{"compound": "an O vacancy near the interface of amorphous Al2O3 on amorphous InGa3Zn2O8", "system": "5.0 Å into the amorphous InGa3Zn2O8 from interface 1, at a site bonded to 2 Ga + 2 Zn", "method": "r²SCAN", "remark": "one site in one model; shallow levels aren't counted; includes a wider rearrangement of the stack; a lower structure may be missing", "thermodynamically stable charge state with EF at the valence band maximum of amorphous InGa3Zn2O8 [e]": 2, "stable charge state with the Fermi level at the conduction band minimum of a-InGa3Zn2O8 [e]": 0.00}
{"compound": "O vacancy whose neighbors include 2 N in place of 2 O, near the interface of a-HfO2 on a-InGa3Zn2O8", "system": "0.7 angstroms inside the InGa3Zn2O8 (amorphous) from interface 1", "method": "TASK", "remark": "one site in one model; shallow levels aren't counted; the defect moves or rebonds away from this site; includes a wider rearrangement of the stack", "thermodynamically stable charge state with EF at the valence band maximum of amorphous InGa3Zn2O8 [e]": 4, "stable charge state with the Fermi level at the conduction band minimum of a-InGa3Zn2O8 [e]": 0.00}